- orthorhombic Zr3P in #62: r2SCAN meta-GGA volume 19.9 Å³ per atom
- trigonal Th2GeO2 in #164: r2SCAN meta-GGA volume 20.0 Å³ per atom
- orthorhombic NaPt2B2 in #70: DFT (PBE) volume 15.2 Å³ per atom
- rhombohedral CuNiF6 in #148: DFT (PBE) volume 11.8 Å³ per atom
- monoclinic KCrTi2O6 in #12: r2SCAN+U volume 12.7 Å³ per atom
- trigonal LiScMo3O8 in #156: r2SCAN+U volume 10.8 Å³ per atom
- cubic CaThF6 in #225: HSE06 hybrid DFT volume 22.7 Å³ per atom
- RbCoBr3 in R-3c: r2SCAN+rVV10 volume 27.4 Å³ per atom